| compound | case | method | remark | ⁹¹Zr anisotropic hyperfine coupling constant b (A∥ = a + 2b) [MHz] |
|---|---|---|---|---|
| monoclinic zirconium(IV) oxide | V_O-Al_Zr complex, charge 0, spin 1/2, on the O site with 3 Zr at a mean 2.09 Å, about C1 symmetry, nucleus: Zr with 7 O at 2.07 to 2.29 Å, 3.4 Å from the atom with the most spin | PBEsol on HSE06 geometries | hardly checked against measurements for such a metal; the orbital term is left out, and may be large; the isotropic part lacks core polarization | 0.46 |